Calculated properties

Compound	Space group	System	Method	Remark	Result	expt.
FeB-type TiB(010)	-	9.1 Å film	r2SCAN meta-GGA	-	density of states within about 0.2 eV of the Fermi energy 0.559 states/eV per atom	-
Sb4Se3SI4	Pm	-	RPBE	doubtful: it includes the strain energy of another functional's geometry	mixing enthalpy with respect to P21/m SbSI and P21/m SbSeI 1.284 meV/atom	-
AlSb(110)	-	17.4 Å film	HSE06@PBE	-	electron affinity (EA) 3.92 eV	electron affinity 3.65 eV (single crystal, (110) face, photoelectric threshold minus gap)
Cs2LiGaH4F2	C2/m	-	PET-MAD-S 1.6 (machine-learned potential)	-	average volume per atom 16.7 Å³ per atom	-
ordered Si0.875Ge0.125	P-43m	neutral Va_Si (next to 4 Si), 32-atom cell, Ge-rich	DFT-LDA	doubtful: it includes the strain energy of another functional's geometry	E_f 3.73 eV	-
SnCuO2	P4mm	sheet, 4 layers	PBE+D3(BJ)	doubtful	density of states within about 0.2 eV of the Fermi energy 0.362 states/eV per atom	-
HfTi2VO8	P-1	-	AM05	-	total magnetic moment per atom 0.08 μ_B/atom	-
LiH	Fm-3m	(001) surface, 16.1 Å film	PBE0@PBE	-	calculated minimum direct energy gap 4.294 eV	-
ordered Hf0.75Zr0.25O2	Amm2	neutral Zr_Hf (site 2 of 2), 24-atom cell, from the pure elements	optB88-vdW	doubtful: it includes the strain energy of another functional's geometry	E_f 0.26 eV	-
SnMoO5	Pmc21	-	r2SCAN meta-GGA	-	formation energy from the elements -1.71 eV per atom	-
β-GaN(110)	-	20.7 Å film	DFT (PBE)	-	ionization energy 5.63 eV	GaN (P63mc): ionisation energy 7.5 eV (p-type; sum of electron affinity and band gap)
MnAuIn4	I422	-	DFT (PBEsol)	-	density of states within about 0.4 eV of the Fermi energy 0.607 states/eV per atom; spin polarization P close to the Fermi level -29.41 %; max. atomic spin moment m_s 3.266 Bohr magnetons	-
alpha′-Ga2S3(010)	Cc	12.8 Å film	DFT (PBE)	-	electron affinity (EA) 3.85 eV	-
L12 La3In	-	-	DFT (PBE)	-	a-axis length 5.077 Å; mass density 6.743 g/cm^3; mean nearest-neighbour distance 3.590 Å; minimum interatomic distance 3.590 Å	a = 5.07 Å (L1_2)
CsRbGeF6	F-43m	(110) surface, 9.5 Å film	DFT (PBE)	-	mean nearest-neighbour distance 2.104 Å; film thickness (nucleus to nucleus) 8.700 Å; minimum interatomic distance 1.817 Å	-
In3PAsSb	Cm	-	HSE06 hybrid DFT	-	calculated bandgap 0.45 eV	-